Calculated properties

Crystal	Case	Theory	Remark	Electron barrier (interface that the polarization points away from) [eV]	Electron barrier (interface that the polarization points toward) [eV]	Hole barrier (interface that the polarization points away from) [eV]	Hole barrier (interface that the polarization points toward) [eV]
wurtzite Al0.67Sc0.33N(0001) capacitor with short-circuited Mo(110) electrodes	8 cation planes thick, ordered alloy with zigzag chains of the rarer cation, bcc Mo strained to fit the film, abrupt single-domain model, with 1 N added for each outermost cation at its top interface, polarized toward the top interface	PBEsol with a finer k-mesh on r2SCAN+rVV10 geometries	the same calculation in HSE06 missed its lab check	0.88	1.75	2.04	1.17
a shorted capacitor of polar (Pca21) ZrO2 (001) between W-ended WN(0001) electrodes	8 cation planes thick, NiAs-type WN strained to fit the film, abrupt single-domain model, polarization counted from cubic fluorite	PBEsol in Quantum ESPRESSO on r2SCAN+rVV10 geometries	the same calculation in HSE06 missed its lab check; the electrode is strained by up to 6.8%	1.69	1.67	2.19	2.21
Ru/o-Hf0.5Zr0.5O2/Ru stack in short circuit ((111)-oriented Pca2_1 film, (0001)-oriented metal)	6 cation planes thick, ordered alloy, hcp Ru strained to fit the film, abrupt single-domain model, polarization counted from cubic fluorite, with 1/2 O added and 1/2 H added for each outermost cation at its top interface, polarized toward the top interface	TASK on r2SCAN+rVV10 geometries	the same calculation in HSE06 missed its lab check; the film became distorted at an interface	2.37	3.08	3.01	2.30
short-circuited TaN(111)/Al0.75Y0.25N(0001)/TaN(111) capacitor with a wurtzite film and Ta-terminated electrodes	idealized single-domain stack with sharp interfaces, film of 8 cation planes with minority cations ordered in zigzag chains, its in-plane lattice imposed on TaN (NaCl prototype)	HSE06 band edges on the r2SCAN+rVV10 line-up	this method missed its lab check; the electrode is strained by up to 7.8%; an electrode reconstructed	1.13	1.51	2.92	2.53
Mo/o-Hf0.5Zr0.5O2/Mo stack in short circuit ((001)-oriented Pca2_1 film, (110)-oriented metal)	8 cation planes thick, ordered alloy, bcc Mo strained to fit the film, abrupt single-domain model, polarization counted from cubic fluorite, with W in place of all the outermost cations and 1 O added for each outermost cation at its top interface, polarized away from the top interface	LDA on r2SCAN+rVV10 geometries	the same calculation in HSE06 missed its lab check; the film became distorted at an interface	1.89	1.17	2.12	2.84
a shorted capacitor of wurtzite Al0.67Sc0.33N (0001) between Hf-ended HfN(111) electrodes	8 cation planes thick, ordered alloy with zigzag chains of the rarer cation, rock-salt HfN strained to fit the film, abrupt single-domain model	r2SCAN+rVV10	the same calculation in HSE06 missed its lab check; a band edge is near the Fermi level in r2SCAN+rVV10, so carriers may spill into the film	0.69	0.24	2.49	2.95
a shorted capacitor of polar (Pca21) Hf0.5Zr0.5O2 (001) between W(110) electrodes	8 cation planes thick, ordered alloy, bcc W strained to fit the film, abrupt single-domain model, polarization counted from cubic fluorite, with 1/2 O removed for each outermost cation at its top interface, polarized away from the top interface	LDA on r2SCAN+rVV10 geometries	the same calculation in HSE06 missed its lab check	1.31	1.58	2.69	2.43
tetragonal (P4mm) BaTiO3(001) sandwiched between SrO-terminated SrRuO3(001) electrodes under short-circuit conditions	9 cation planes thick, ending in TiO2, cubic perovskite SrRuO3 strained to fit the film, abrupt single-domain model, polarity named as it started	spin-polarized r2SCAN+rVV10 on geometries relaxed without spin	the same calculation in HSE06 missed its lab check; the film is so thin that its interfaces distort its middle; the film lost most of its polarization as it relaxed	0.69	0.61	1.48	1.56
MFM capacitor of tetragonal (P4mm) BaTiO3 (001) with its Ru-terminated RuAl(001) top and bottom electrodes shorted	16 cation planes thick, ending in TiO2 below and BaO above, CsCl-type RuAl strained to fit the film, abrupt single-domain model, polarized toward the top interface	LDA on r2SCAN+rVV10 geometries	the same calculation in HSE06 missed its lab check; the electrode is strained by up to 5.9%; carriers spilled into the film in r2SCAN+rVV10, so barriers and fields reflect a pinned band edge, not the interface	0.42	-0.18	1.33	1.93
wurtzite Al0.67Sc0.33N(0001) capacitor with short-circuited Al(111) electrodes	8 cation planes thick, ordered alloy with zigzag chains of the rarer cation, fcc Al strained to fit the film, abrupt single-domain model, with 1 N removed and 1 O added for each outermost cation at its top interface, polarized away from the top interface	r2SCAN+rVV10	the same calculation in HSE06 missed its lab check	0.62	1.15	2.78	2.26
ferroelectric Pca2_1 ZrO2(111) film sandwiched between Mo-terminated MoN(0001) electrodes under short-circuit conditions	sharp-interface monodomain model, 6 cation planes, MoN (NiAs prototype) strained to the film's in-plane cell, cubic fluorite reference for P	LDA on r2SCAN+rVV10 geometries	the same calculation in HSE06 missed its lab check; the film became distorted at an interface	1.02	0.84	2.77	2.95
MFM capacitor of tetragonal (P4mm) BaTiO3 (001) with its Ir-terminated IrAl(001) top and bottom electrodes shorted	16 cation planes thick, ending in TiO2 below and BaO above, CsCl-type IrAl strained to fit the film, abrupt single-domain model, polarized toward the top interface	spin-polarized r2SCAN+rVV10 on geometries relaxed without spin	the same calculation in HSE06 missed its lab check; the electrode is strained by up to 6.2%	0.39	0.73	1.84	1.50
short-circuited Cu(001)/Hf0.5Zr0.5O2(001)/Cu(001) capacitor with the film in the ferroelectric Pca2_1 phase	8 cation layers, ordered cation arrangement, fcc copper pseudomorphic to the film, single ferroelectric domain, abrupt junctions, P relative to centrosymmetric cubic fluorite	PBEsol with a finer k-mesh on r2SCAN+rVV10 geometries	the same calculation in HSE06 missed its lab check	1.62	1.68	2.41	2.35
short-circuited TaN(111)/ZnO(0001)/TaN(111) capacitor with a wurtzite film and Ta-terminated electrodes	monodomain film 8 cation layers thick, rock-salt-type TaN strained into registry with it	LDA on r2SCAN+rVV10 geometries	the same calculation in HSE06 missed its lab check; an interface reacted; sensitive to the k-mesh; carriers spilled into the film in r2SCAN+rVV10, so barriers and fields reflect a pinned band edge, not the interface	-0.47	-0.46	1.23	1.22
Rh/o-Hf0.5Zr0.5O2/Rh stack in short circuit ((001)-oriented Pca2_1 film, (111)-oriented metal)	8 cation layers, ordered cation arrangement, fcc rhodium pseudomorphic to the film, single ferroelectric domain, abrupt junctions, P relative to centrosymmetric cubic fluorite	PBEsol with a finer k-mesh on r2SCAN+rVV10 geometries	the same calculation in HSE06 missed its lab check; the electrode is strained by up to 5.4%	2.05	2.28	2.00	1.77
a shorted capacitor of tetragonal (P4mm) BaTiO3 (001) between Pt(001) electrodes	21 cation planes thick, ending in TiO2, fcc Pt strained to fit the film, abrupt single-domain model	PBEsol with a finer k-mesh on r2SCAN+rVV10 geometries	the same calculation in HSE06 missed its lab check; carriers spilled into the film in r2SCAN+rVV10, so barriers and fields reflect a pinned band edge, not the interface	0.27	-0.18	1.54	1.99
ferroelectric Pca2_1 Hf0.5Zr0.5O2(001) film sandwiched between Ti-terminated TiN(111) electrodes under short-circuit conditions	8 cation planes thick, ordered alloy, rock-salt TiN strained to fit the film, abrupt single-domain model, polarization counted from cubic fluorite, with 1 O added for each outermost cation at its top interface, polarized toward the top interface	RPBE on r2SCAN+rVV10 geometries	the same calculation in HSE06 missed its lab check; a band edge is near the Fermi level in r2SCAN+rVV10, so carriers may spill into the film	0.76	0.25	3.40	3.91
a shorted capacitor of wurtzite Al0.67Sc0.33N (0001) between B-ended TiB2(0001) electrodes	8 cation planes thick, ordered alloy with zigzag chains of the rarer cation, AlB2-type TiB2 strained to fit the film, abrupt single-domain model	PBEsol with a finer k-mesh on r2SCAN+rVV10 geometries	the same calculation in HSE06 missed its lab check; the electrode is strained by up to 6.8%; an electrode reconstructed	1.05	2.35	1.97	0.66
a shorted capacitor of tetragonal (P4mm) KNbO3 (001) between Ni-ended NiAl(001) electrodes	17 cation planes thick, ending in NbO2, CsCl-type NiAl strained to fit the film, abrupt single-domain model	HSE06 band edges on the r2SCAN+rVV10 line-up	this method missed its lab check; sensitive to the k-mesh; carriers spilled into the film in r2SCAN+rVV10, so barriers and fields reflect a pinned band edge, not the interface	0.18	-0.22	2.73	3.13
wurtzite ZnO(0001) capacitor with short-circuited Al(111) electrodes	8 cation planes thick, fcc Al strained to fit the film, single domain	r2SCAN+rVV10	the same calculation in HSE06 missed its lab check; an electrode reconstructed; an interface reacted; sensitive to the k-mesh; carriers spilled into the film in r2SCAN+rVV10, so barriers and fields reflect a pinned band edge, not the interface	-0.64	-0.51	1.82	1.70
shorted KNbO3-based FeCAP (P4mm phase, (001) orientation) with Ag(001) electrodes	abrupt interfaces, fcc Ag strained to match a single-domain film of 16 cation planes, NbO2-terminated below and KO-terminated above, Pup state formed spontaneously from P_down	PBEsol on r2SCAN+rVV10 geometries	the same calculation in HSE06 missed its lab check; sensitive to the k-mesh; carriers spilled into the film in r2SCAN+rVV10, so barriers and fields reflect a pinned band edge, not the interface	-0.60	0.50	2.16	1.06
a shorted capacitor of tetragonal (P4mm) PbTiO3 (001) between Pt(001) electrodes	17 cation planes thick, ending in PbO, fcc Pt strained to fit the film, single domain, with Ba in place of all the outermost cations at its top interface, polarized toward the top interface	LDA on r2SCAN+rVV10 geometries	the same calculation in HSE06 missed its lab check; carriers spilled into the film in r2SCAN+rVV10, so barriers and fields reflect a pinned band edge, not the interface	0.94	-0.20	0.65	1.78
a shorted capacitor of wurtzite AlN (0001) between Al(110) electrodes	8 cation planes thick, fcc Al strained to fit the film, abrupt single-domain model	HSE06 band edges on the r2SCAN+rVV10 line-up	this method missed its lab check	2.53	2.57	3.14	3.10
wurtzite AlN(0001) capacitor with short-circuited Pt(111) electrodes	6 cation layers thick, fcc Pt strained to match the film, abrupt interfaces, single domain	LDA on r2SCAN+rVV10 geometries	the same calculation in HSE06 missed its lab check; the film is so thin that its interfaces distort its middle; an electrode reconstructed	3.10	3.08	1.22	1.24
SrVO3(001)/Pca2_1-ZrO2(001)/SrVO3(001) heterostructure in short circuit with SrO electrode termination at both interfaces	8 cation planes thick, cubic perovskite SrVO3 strained to fit the film, abrupt single-domain model, polarization counted from cubic fluorite	HSE06 band edges on the r2SCAN+rVV10 line-up	this method missed its lab check; the electrode is strained by up to 6.3%; sensitive to spin	1.98	2.19	3.56	3.35
short-circuited NiSi2(001)/ZrO2(001)/NiSi2(001) capacitor with a ferroelectric Pca2_1 film and Si-terminated electrodes	single-domain film of 8 cation layers, abrupt interfaces, fluorite NiSi2 coherently strained to the film, cubic fluorite as the polarization reference	PBEsol in Quantum ESPRESSO on r2SCAN+rVV10 geometries	the same calculation in HSE06 missed its lab check; the electrode is strained by up to 5.8%; an electrode reconstructed	0.97	0.91	2.85	2.91
a shorted capacitor of tetragonal (P4mm) KNbO3 (001) between Ir(001) electrodes	17 cation planes thick, ending in KO, fcc Ir strained to fit the film, abrupt single-domain model	PBEsol with a finer k-mesh on r2SCAN+rVV10 geometries	the same calculation in HSE06 missed its lab check; carriers spilled into the film in r2SCAN+rVV10, so barriers and fields reflect a pinned band edge, not the interface	0.37	-0.03	1.18	1.58
wurtzite Al0.67Sc0.33N(0001) capacitor with short-circuited Pt(111) electrodes	8 cation planes thick, ordered alloy with zigzag chains of the rarer cation, fcc Pt strained to fit the film, abrupt single-domain model, with Mg in place of all the outermost cations at its top interface, polarized away from the top interface	PBEsol with a finer k-mesh on r2SCAN+rVV10 geometries	the same calculation in HSE06 missed its lab check	1.78	1.77	1.00	1.01
Nb/o-Hf0.5Zr0.5O2/Nb stack in short circuit ((001)-oriented Pca2_1 film, (110)-oriented metal)	8 cation monolayers, no alloy disorder, single-domain state, abrupt contacts to bcc Nb strained onto the film, P defined relative to centrosymmetric cubic fluorite	PBEsol on r2SCAN+rVV10 geometries	the same calculation in HSE06 missed its lab check	0.93	0.74	3.13	3.32
a shorted capacitor of polar (Pca21) Hf0.5Zr0.5O2 (001) on Ti-ended TiN(111) and under W(110)	8 cation planes thick, ordered alloy, rock-salt TiN and bcc W strained to fit the film, abrupt single-domain model, polarization counted from cubic fluorite, polarized away from the top interface	r2SCAN+rVV10	the same calculation in HSE06 missed its lab check; the film became distorted at an interface	1.34	0.49	3.23	4.08
MFM capacitor of tetragonal (P4mm) PbTiO3 (001) with its Ir-terminated IrAl(001) top and bottom electrodes shorted	ferroelectric thickness 17 cation layers, TiO2 terminal planes, CsCl-structure IrAl contacts strained to match the film, ideally abrupt interfaces, one domain	r2SCAN+rVV10	the same calculation in HSE06 missed its lab check; the electrode is strained by up to 8.3%; carriers spilled into the film in r2SCAN+rVV10, so barriers and fields reflect a pinned band edge, not the interface	0.67	-0.26	1.33	2.27
a shorted capacitor of polar (Pca21) Hf0.5Zr0.5O2 (001) between C-ended TiC(111) electrodes	8 cation planes thick, ordered alloy, rock-salt TiC strained to fit the film, single domain, polarization counted from cubic fluorite	PBEsol on r2SCAN+rVV10 geometries	the same calculation in HSE06 missed its lab check; an electrode reconstructed; an interface reacted	1.74	1.95	2.35	2.14